formula & space group & system & functional & result \\
\hline
MoSSe & - & atomically thin sheet, biaxial strain ε∥ = +3% & DFT (LDA) & calculated band gap Eg 0.92 eV \\
Ge7Si3 & R3m & - & DFT-PBE & lowest optical-branch frequency at the BZ center (negative for an imaginary mode) 50.97 cm-1 \\